HSE run on PtS4Se2Ta2 (C2/m) finished: theoretical band gap in the presence of spin-orbit coupling = 0.00 eV
r²SCAN run on Ag6Pd12Se (R-3) finished: electric field gradient (EFG) V_zz at silver nuclei = 0.86 ×10²¹ V/m², asymmetry parameter of the electric field gradient at Ag = 0.82, electric field gradient (EFG) V_zz at selenium nuclei = 4.57 ×10²¹ V/m², asymmetry parameter of the electric field gradient at Se = 0.00
HSE run on C4H21NO6 (P2_1/m) finished: theoretical E_g (direct) = 6.25 eV, theoretical band gap in the presence of spin-orbit coupling = 6.13 eV
r2SCAN+rVV10 run on Cu2ScTe4Y (P2/m) finished: volume = 26.8 Å³/atom